Formula	Space group	Theory	Fermi-level density of states [per eV per atom]
Pd3Au2Zn4	C2/m	r²SCAN	0.27
Li$_{2}$CrHfS$_{4}$	P2/m, no. 10	r²SCAN	0.29
NpCu$_{5}$Al$_{7}$	Imm2, no. 44	r²SCAN	0.24
U2Co21B6	Fm-3m	r²SCAN	0.84
LiRh$_{4}$In$_{3}$	I4/mmm, no. 139	r²SCAN	0.33
Hf$_{2}$S$_{3}$	Cc, no. 9	r²SCAN	0.42
HfNbSnB	P$\bar{3}$m1, no. 164	r²SCAN	0.45
Ti4NbC3N2	R-3m	r²SCAN	0.29
Re$_{2}$Al	I4/mmm, no. 139	r²SCAN	0.46
La$_{3}$Cu$_{4}$Sn$_{2}$Ge$_{2}$	Immm, no. 71	r²SCAN	0.25
Rb3MnNp2Te6	C2/m	r²SCAN+rVV10	0.23
Ti$_{3}$Pd$_{2}$In$_{3}$	Immm, no. 71	r²SCAN	0.46
Nb$_{2}$WMo$_{2}$	Cmcm, no. 63	r²SCAN	0.52
La2Ni4GaSn3	P-4m2	r²SCAN	0.70
Nb$_{2}$B	I4/mcm, no. 140	r²SCAN	0.54
Y2NiIrSi4	Amm2	r²SCAN	0.38
Ta$_{5}$Nb$_{4}$Rh$_{2}$	C2/m, no. 12	r²SCAN	0.56
Mg$_{8}$RuPt$_{2}$	Immm, no. 71	r²SCAN	0.41
Ba5LaS6	C2/m	r²SCAN+rVV10	0.23
C40 TaSi2	P6422	r²SCAN	0.31
H6 Mn1 Yb2	No. 225	r²SCAN	1.04
Co$_{3}$Ni$_{8}$	C2/m, no. 12	r²SCAN	0.84
Fr$_{2}$RaZn$_{3}$F$_{12}$	R$\bar{3}$m, no. 166	r²SCAN	0.23
Fe$_{6}$Ni$_{5}$Pt	Cmmm, no. 65	r²SCAN	0.61